At the DFT-r2SCAN level, Mg5Zn3 (I4/mcm) shows a formation energy per atom of -0.05 eV per atom.
According to DFT-r2SCAN, NiAs-type palladium antimonide has a formation energy per atom of -0.43 eV per atom.
According to DFT-r2SCAN, Rh6Zn5Al (Cmmm) has a formation energy per atom of -0.58 eV per atom.
According to r²SCAN+rVV10, C4H6Ag2F6O7S2 (P-1, triclinic) has a formation energy per atom of -1.04 eV per atom.
At the r²SCAN+rVV10 level, Ba5Hg2Sb4O2 (C2/m, monoclinic) shows a formation energy per atom of -1.52 eV per atom.
According to DFT-r2SCAN, NbPt6Cu (P4/mmm) has a formation energy per atom of -0.48 eV per atom.
At the DFT-r2SCAN level, Zr2FeP (Amm2, orthorhombic) shows a formation energy per atom of -0.85 eV per atom.
At the DFT-r2SCAN level, Ni2AuGa2 (P4/mbm, tetragonal) shows a formation energy per atom of -0.26 eV per atom.
At the DFT-r2SCAN level, In2Sn5 (R-3m, rhombohedral) shows a formation energy per atom of 0.18 eV per atom.
According to r²SCAN+rVV10, TlLaS2 (R-3m, rhombohedral) has a formation energy per atom of -1.74 eV per atom.
According to DFT-r2SCAN, Sc5NbC4 (C2/m, monoclinic) has a formation energy per atom of -0.65 eV per atom.
According to r²SCAN+rVV10, Fr4PoS (P4/mmm, tetragonal) has a formation energy per atom of -1.08 eV per atom.
At the r²SCAN+rVV10 level, Ac2RhCl (R-3m, rhombohedral) shows a formation energy per atom of -1.44 eV per atom.
According to r²SCAN+U, K2ScPuO6 (Fm-3m, cubic) has a formation energy per atom of -2.70 eV per atom.
According to r²SCAN+rVV10, Sc3PoI7 (P3m1, trigonal) has a formation energy per atom of -1.38 eV per atom.
At the DFT-r2SCAN level, Th3Co3Sb4 (I-43d, cubic) shows a formation energy per atom of -0.71 eV per atom.
According to r²SCAN+rVV10, LiAuI4 (P21/c, monoclinic) has a formation energy per atom of -0.50 eV per atom.
At the DFT-r2SCAN level, SrLaAuO3 (Cmcm, orthorhombic) shows a formation energy per atom of -2.52 eV per atom.
At the r²SCAN+rVV10 level, Ba5BiSbO2 (P4/mmm) shows a formation energy per atom of -1.96 eV per atom.
According to r²SCAN+U, Fr2Pu3O8(TeO3)2 (P-1, triclinic) has a formation energy per atom of -2.22 eV per atom.
At the r²SCAN+U level, RaMnO2Br (Cmcm, orthorhombic) shows a formation energy per atom of -2.41 eV per atom.
According to DFT-r2SCAN, LaRh4As3 (P4/mmm, tetragonal) has a formation energy per atom of -0.81 eV per atom.
According to r²SCAN+rVV10, C12H9MnO3S (P21/m, monoclinic) has a formation energy per atom of -0.20 eV per atom.
At the DFT-r2SCAN level, LaFeAl3 (Pm-3m, cubic) shows a formation energy per atom of -0.34 eV per atom.